| compound | symmetry | system | theory | remark | surface energy [J/m^2] |
|---|---|---|---|---|---|
| FrSnAs | P63mc | (10-10) surface, 11.0 Å film | r²SCAN+rVV10+SOC | doubtful: it includes the strain energy of another functional's geometry | 0.55 |
| In2Rh4LaCa(11-20) surface | #187 | film 6.8 angstroms in thickness | PBEsol | - | 1.24 |
| Al4AuPtBa2(010) surface | #38 | film 6.4 angstroms in thickness | PBEsol | - | 1.05 |
| SnInSb(11-20) surface | #156 | film 6.4 angstroms in thickness | rMS-RPBEl | doubtful: it includes the strain energy of another functional's geometry | 0.29 |